Task: estimate the r2SCAN meta-GGA result for ZnGa2SiN4 (I-42m) (lattice parameters set to ZnGa2GeN4 values) (remark: without LO-TO splitting).
Answer: top optical phonon 765 cm-1

Task: estimate the r2SCAN meta-GGA result for RbK3Tl2I6 (C2) (remark: doubtful).
Answer: hole mass (harmonic mean over directions) 0.986 m_e

Q: What does DFT (PBEsol) give for MnFe2Al3 (P4/mmm) (P = 12 GPa)?
A: The volume is 11.2 Å³/atom.

Task: estimate the HSE06 hybrid DFT result for Pb2CdSnTe4 (R3m).
Answer: calculated band gap 0.42 eV